Computed values

| Formula | Space group | Functional | Mean Bader basin volume V$_{Bader}$ of Cu [Å3] | Mean Bader basin volume V$_{Bader}$ of Zn [Å3] |
|---|---|---|---|---|
| CuZn3 | P63/mmc | r2SCAN meta-GGA | 13.2 | 13.1 |